ordered In0.25Ga0.75Se0.75S0.25 in P3m1, #156, -1% (0001) biaxial strain by r2SCAN+rVV10 -> directional harmonic mean hole mass ⟨1/m_h*⟩⁻¹ 0.364 mₑ, E_strain 1.869 meV atom⁻¹, mean in-plane stress (negative in compression) -1.223 GPa
KYHf2O6 in Amm2, #38, at the lattice parameters of KLaHf2O6 by mBJ -> directional harmonic mean hole mass ⟨1/m_h*⟩⁻¹ 1.984 mₑ
Lu2YAlO6 in I4/m, on the lattice of Lu2ScAlO6 by revPBE (remark: doubtful) -> directional harmonic mean hole mass ⟨1/m_h*⟩⁻¹ 1.780 mₑ
Ca5OTe4 in I4/mmm, #139 by PBE+D3 -> directional harmonic mean hole mass ⟨1/m_h*⟩⁻¹ 0.318 mₑ
LaCuOS in P4/nmm by PBE -> directional harmonic mean hole mass ⟨1/m_h*⟩⁻¹ 0.815 mₑ
LiBiZr2Se6 in Pmm2, #25, P = 2 GPa by LDA (remark: doubtful: the gap is so narrow that the bands may be inverted) -> directional harmonic mean hole mass ⟨1/m_h*⟩⁻¹ 0.583 mₑ
ordered Mg0.2Zn0.8O in I-4m2, #119, P = 2.5 GPa by PBEsol -> directional harmonic mean hole mass ⟨1/m_h*⟩⁻¹ 0.640 mₑ
ScSnSe2I in I-4m2 by LDA -> directional harmonic mean hole mass ⟨1/m_h*⟩⁻¹ 0.183 mₑ, modulus of rigidity (Hill average) 12.55 GPa, VRH-averaged elastic modulus E 34.43 GPa, elastic stiffness coefficient c11 54.83 GPa, elastic stiffness coefficient c12 42.59 GPa